First-principles data

Task: estimate the HSE06 hybrid DFT result for CuAlSnGeN4 (I-4).
Answer: computed bandgap energy 1.39 eV

Task: estimate the G0W0 with spin-orbit coupling result for ordered Hg0.5Zn0.5Se (I-42d).
Answer: computed bandgap energy 0.91 eV

Task: estimate the r2SCAN meta-GGA result for AlIr3Fe4 (Pmmm).
Answer: shear modulus μ 119 GPa and Young's modulus 304 GPa

Task: estimate the HSE06 hybrid DFT result for La7BiTi8Sb8O48 (P312).
Answer: ΔH_f -2.61 eV per atom